Ti2Rh2ZnCu (space group C2/m) / PET-OMat-S (machine-learned potential) / Hill shear modulus 50.02 GPa / modulus of elasticity (Hill average) 135.4 GPa / highest phonon frequency at q = 0 for the cell used in the calculation 263.5 cm-1 / ν_VRH 0.354 / polycrystalline longitudinal sound velocity 5.228 km s⁻¹ / transverse elastic wave velocity in the polycrystal 2.488 km s⁻¹
CdZnGeO4 (space group Cm) / MACE-MPA-0 (machine-learned potential) / Hill shear modulus 29.67 GPa / modulus of elasticity (Hill average) 82.97 GPa / ν_VRH 0.398
CaPd3Au2 (space group R-3m) / PET-OMat-S (machine-learned potential) / Hill shear modulus 32.81 GPa / modulus of elasticity (Hill average) 89.53 GPa / C11 151.5 GPa / C12 90.90 GPa / C13 82.60 GPa / C33 176.0 GPa
Ce2InGe2 (space group P4/mbm) / MACE-MPA-0 (machine-learned potential) / Hill shear modulus 29.50 GPa / modulus of elasticity (Hill average) 76.07 GPa / C11 71.07 GPa / C12 44.86 GPa / C13 52.15 GPa / C33 124.9 GPa